Simulation summary

SiHI2 on the Co-precovered (20.5 atoms nm⁻²), Co/Si-terminated CoSi(100) surface, in-plane cell area 1.17 nm² by rev-vdW-DF2 (remark: an adsorbed state may be short-lived) → shortest bond from adsorbate Si to surface Co 2.20 Å, shortest bond from adsorbate H to surface Co 1.58 Å, shortest bond from adsorbate I to surface Co 2.53 Å, longest I-Si bond length within the adsorbate 2.67 Å, Si-H bond length within the adsorbate 1.77 Å